Within r2SCAN+rVV10, tetragonal BaSnTe4Tl2 [I-42m] (remark: has imaginary modes) is found to have a phonon ω_min (imaginary modes negative) of -16 1/cm, a maximum phonon wavenumber of 176 1/cm and a highest Γ-point LO phonon wavenumber of 176 1/cm.
monoclinic Mn5O8V [C2/m] was studied in r2SCAN+U (remark: has imaginary modes), where its phonon ω_min (imaginary modes negative) equals -149 1/cm, its maximum phonon wavenumber equals 862 1/cm and its highest Γ-point LO phonon wavenumber equals 862 1/cm.
Within r²SCAN, tetragonal CoGeNO [P4/mmm] (remark: has imaginary modes) is found to have a phonon ω_min (imaginary modes negative) of -371 1/cm and a maximum phonon wavenumber of 453 1/cm.
Within r²SCAN, monoclinic BiGaO3 [Cm] (remark: has imaginary modes) is found to have a phonon ω_min (imaginary modes negative) of -39 1/cm, a maximum phonon wavenumber of 722 1/cm and a highest Γ-point LO phonon wavenumber of 697 1/cm.
monoclinic Ag2B2HfO6 [C2/m] was studied in r²SCAN (remark: has imaginary modes), where its phonon ω_min (imaginary modes negative) equals -146 1/cm, its maximum phonon wavenumber equals 1428 1/cm and its highest Γ-point LO phonon wavenumber equals 1422 1/cm.
Within r²SCAN, monoclinic Ag2C2MgO6 [C2/m] (remark: has imaginary modes) is found to have a phonon ω_min (imaginary modes negative) of -164 1/cm, a maximum phonon wavenumber of 1594 1/cm and a highest Γ-point LO phonon wavenumber of 1592 1/cm.
hexagonal K3LaO9Te2 [P6_3/mmc] was studied in r²SCAN (remark: has imaginary modes), where its phonon ω_min (imaginary modes negative) equals -35 1/cm and its maximum phonon wavenumber equals 828 1/cm.
hexagonal Ba3O9Ru2Ta [P6_3/mmc] was studied in r²SCAN (remark: has imaginary modes), where its phonon ω_min (imaginary modes negative) equals -61 1/cm.
Within r2SCAN+rVV10, hexagonal As3LaMg3 [P6_3/mmc] (remark: has imaginary modes) is found to have a phonon ω_min (imaginary modes negative) of -43 1/cm, a maximum phonon wavenumber of 359 1/cm and a highest Γ-point LO phonon wavenumber of 359 1/cm.
rhombohedral Ba2InO6Pt [R-3m] was studied in r²SCAN (remark: has imaginary modes), where its phonon ω_min (imaginary modes negative) equals -126 1/cm.
tetragonal lanthanum(III) molybdate [P-42_1m] was studied in r²SCAN (remark: has imaginary modes), where its phonon ω_min (imaginary modes negative) equals -39 1/cm, its maximum phonon wavenumber equals 987 1/cm and its highest Γ-point LO phonon wavenumber equals 987 1/cm.
cubic tribarium tungstate [Fm-3m] was studied in r²SCAN (remark: has imaginary modes), where its phonon ω_min (imaginary modes negative) equals -173 1/cm and its maximum phonon wavenumber equals 850 1/cm.
monoclinic MgSe4Sn2Sr [P2/m] was studied in r2SCAN+rVV10 (remark: has imaginary modes), where its phonon ω_min (imaginary modes negative) equals -65 1/cm, its maximum phonon wavenumber equals 230 1/cm and its highest Γ-point LO phonon wavenumber equals 229 1/cm.
tetragonal Bi2Pd2Sr [P4/nmm] was studied in r2SCAN+rVV10 (remark: has imaginary modes), where its phonon ω_min (imaginary modes negative) equals -37 1/cm and its maximum phonon wavenumber equals 165 1/cm.
Within r2SCAN+rVV10, CsGaBr4 [Pnma] (remark: has imaginary modes) is found to have a phonon ω_min (imaginary modes negative) of -13 1/cm, a maximum phonon wavenumber of 301 1/cm and a highest Γ-point LO phonon wavenumber of 301 1/cm.
Within r2SCAN+rVV10, AgTeS2 [Pmn21] (remark: has imaginary modes) is found to have a phonon ω_min (imaginary modes negative) of -77 1/cm and a maximum phonon wavenumber of 386 1/cm.
When CaF2 (Fm-3m) is measured, the zone-centre LO phonon is 460 cm⁻¹. Ni2In-type CaF2 [P63/mmc] was studied in r²SCAN (remark: has imaginary modes), where its phonon ω_min (imaginary modes negative) equals -194 1/cm, its maximum phonon wavenumber equals 542 1/cm and its highest Γ-point LO phonon wavenumber equals 542 1/cm.
Cu10Mn2Sb4S13 [I-42m] was studied in r²SCAN (remark: has imaginary modes), where its phonon ω_min (imaginary modes negative) equals -42 1/cm and its maximum phonon wavenumber equals 379 1/cm.
Within r²SCAN, monoclinic AgF4In [C2/c] (remark: has imaginary modes) is found to have a phonon ω_min (imaginary modes negative) of -12 1/cm, a maximum phonon wavenumber of 530 1/cm and a highest Γ-point LO phonon wavenumber of 530 1/cm.
Within r2SCAN+U, tetragonal copper manganite [I4_1/amd] (remark: has imaginary modes) is found to have a phonon ω_min (imaginary modes negative) of -109 1/cm.
Within r2SCAN+U, tetragonal ClFe3O8Pb4 [P4/mmm] (remark: has imaginary modes) is found to have a phonon ω_min (imaginary modes negative) of -188 1/cm and a maximum phonon wavenumber of 729 1/cm.
Within r2SCAN+rVV10, anti-K2NiF4-type OSb2Sr4 (remark: has imaginary modes) is found to have a phonon ω_min (imaginary modes negative) of -34 1/cm, a maximum phonon wavenumber of 405 1/cm and a highest Γ-point LO phonon wavenumber of 348 1/cm.
Within r2SCAN+U, triclinic C2CoO6Sr [P-1] (remark: has imaginary modes) is found to have a phonon ω_min (imaginary modes negative) of -19 1/cm, a maximum phonon wavenumber of 1552 1/cm and a highest Γ-point LO phonon wavenumber of 1552 1/cm.
rhombohedral SZO [R-3c] was studied in r²SCAN (remark: has imaginary modes), where its phonon ω_min (imaginary modes negative) equals -40 1/cm and its maximum phonon wavenumber equals 801 1/cm.
trigonal Bi4GeSe7 [P-3m1] was studied in r2SCAN+rVV10 (remark: has imaginary modes), where its phonon ω_min (imaginary modes negative) equals -23 1/cm and its maximum phonon wavenumber equals 186 1/cm.
weberite-type CrF7Na2Ni was studied in r2SCAN+U (remark: has imaginary modes), where its phonon ω_min (imaginary modes negative) equals -38 1/cm, its maximum phonon wavenumber equals 647 1/cm and its highest Γ-point LO phonon wavenumber equals 639 1/cm.
trigonal AcCoO6Ru [P312] was studied in r2SCAN+U (remark: has imaginary modes), where its phonon ω_min (imaginary modes negative) equals -24 1/cm.
Within r²SCAN, K2GaB5O10·4H2O [C2221] (remark: has imaginary modes) is found to have a phonon ω_min (imaginary modes negative) of -94 1/cm, a maximum phonon wavenumber of 3783 1/cm and a highest Γ-point LO phonon wavenumber of 3783 1/cm.
Within r²SCAN, trigonal O9RuSr3Ti2 [P-3m1] (remark: has imaginary modes) is found to have a phonon ω_min (imaginary modes negative) of -57 1/cm.
monoclinic F8TeZn2 [C2/m] was studied in r²SCAN (remark: has imaginary modes), where its phonon ω_min (imaginary modes negative) equals -194 1/cm and its maximum phonon wavenumber equals 562 1/cm.
Within r2SCAN+rVV10, monoclinic Cl6PbRb2Sn [P2_1/c] (remark: has imaginary modes) is found to have a phonon ω_min (imaginary modes negative) of -23 1/cm and a maximum phonon wavenumber of 240 1/cm.
trigonal MgO6TiW [P-31c] was studied in r²SCAN (remark: has imaginary modes), where its phonon ω_min (imaginary modes negative) equals -112 1/cm and its maximum phonon wavenumber equals 814 1/cm.